transition state of the gas-phase ligand exchange Cu(dmap)2 + Al(CH3)2Cl → Cu(dmap)Cl + Al(dmap)(CH3)2, doublet path; dmap: 1-dimethylamino-2-propoxide by ωB97X-D3(BJ) -> breaking Cu–O bond length 1.98 angstrom, Cu-O Mayer bond order (breaking bond) 0.49, breaking Al–Cl bond length 2.23 angstrom, Al-Cl Mayer bond order (breaking bond) 0.84, Cu···Cl separation in the nascent bond 2.94 angstrom, forming-bond Cu-Cl Mayer BO 0.17
gas-phase ligand exchange Cu(dmap)2 + AlCl3 → Cu(dmap)Cl + Al(dmap)Cl2, dmap: 1-dimethylamino-2-propoxide by ωB97X-D3(BJ) -> d(Cu-O) for the reacting bond of reactant 1 1.88 angstrom, MBO(Cu–O) for the reacting bond in the first reactant 1.17, net charge on the Cu atom in reactant 1 by Hirshfeld partitioning 0.57 e, length of the reacting Al–Cl bond in the second reactant 2.07 angstrom, Mayer bond order in reactant 2 of the Al–Cl bond involved in the reaction 1.27, Hirshfeld charge at the Al center of the second reactant 0.54 e